r²SCAN+rVV10 with HSE06 band edges gives the Pnma Sr3SiO(010)/C2/c niobium pentoxide (111) interface a VBO (Sr3SiO − Nb2O5) of 3.94 eV and a CBO (Sr3SiO − Nb2O5) of 0.514 eV.